DFT results

We ran r2SCAN on Sc2Al in P63/mmc, hexagonal and found that its unscreened free-carrier plasma energy ħω_p is 2.96 eV, its minimum unscreened plasma energy over polarizations is 2.67 eV, its lowest bulk plasmon energy is 13.82 eV, its localized surface plasmon resonance quality factor −ε1/ε2 at 633 nm is 0.14, its solar energy absorption of an opaque layer is 47 % and its luminous transmittance T_lum for a 10 nm thin film is 34 %.